Simulation summary

Within r2SCAN meta-GGA, MnNb$_4$Si [P4/mcc] (remark: metallic, and in good metals electrons carry most of the heat) is found to have a K/μ of 1.99, a longitudinal sound velocity v$_L$ of 6.25 km/s, a transverse sound velocity of 3.43 km/s, a Debye sound velocity v$_D$ of 3.82 km/s, a Debye characteristic temperature of 447 K and a minimum lattice thermal conductivity of 1.1 W/m-K.
Within r²SCAN+rVV10, Rh3SBr7 [P3m1] is found to have an electron mass m* in the basal (ab) plane of 1.0 m_0 and an electron effective mass along [001] of 1.6 m_0.
Within r²SCAN shifted to the HSE06 gap, BeLuRbS$_3$ [Cmcm] is found to have a n (E ∥ a, λ = 589 nm) of 2.22, a refractive index for 589 nm light polarised parallel to the b-axis of 2.10 and a refractive index n in the crystallographic c direction at λ = 589 nm of 2.22.
Within r²SCAN+U shifted to the HSE06 gap, VK$_2$F$_5$ [Immm] is found to have a direct optical absorption onset E$_{onset}$ at 1 μm⁻¹ of 6.31 eV, a theoretical energy difference ΔE (absorption onset minus band gap) of 2.57 eV, a direct optical absorption onset E$_{onset}$ at 10 μm⁻¹ of 6.34 eV, a linear absorption coefficient (direct transitions, 589 nm) of 0.00 per μm and a theoretical maximum power conversion efficiency of a 0.5 μm thick solar cell from direct absorption of 0.0 %.
CoKCl$_3$ [P6$_3$/mmc] was studied in r²SCAN+U shifted to the HSE06 gap, where its n(0) equals 1.71, its high-frequency dielectric constant equals 2.92, its 589 nm refractive index equals 1.73, its static electronic birefringence equals 0.027, its birefringence at 589 nm equals 0.029 and its Abbe number (ν$_d$) equals 40.
Within r2SCAN meta-GGA, ScSeS [P$\bar{1}$] is found to have a shear modulus of 32.5 GPa, an E-modulus of 82.0 GPa, a Poisson's ratio of 0.26, a mass per unit volume of 4.02 g cm⁻³, a K of 55.2 GPa and an elastic anisotropy index Aᵁ of 0.94.
V6MnRu5 [Immm] was studied in r2SCAN meta-GGA, where its plasma frequency equals 4.34 eV, its Fermi velocity v$_F$ (rms) equals 3.21 ×10⁵ m/s, its ρλ equals 9.41 ×10⁻¹⁶ Ω m², its minimum unscreened plasma frequency equals 4.16 eV, its ω$_p$,max equals 4.56 eV and its ρ$_{0λ}$ along the best axis equals 8.39 ×10⁻¹⁶ Ω m².
Within r2SCAN meta-GGA, RhNi$_8$Co$_2$ [C2/m] (remark: metallic, and in good metals electrons carry most of the heat) is found to have a K/μ of 2.16, a longitudinal sound velocity v$_L$ of 6.15 km/s, a transverse sound velocity of 3.29 km/s, a Debye sound velocity v$_D$ of 3.68 km/s, a Debye characteristic temperature of 493 K and a minimum lattice thermal conductivity of 1.4 W/m-K.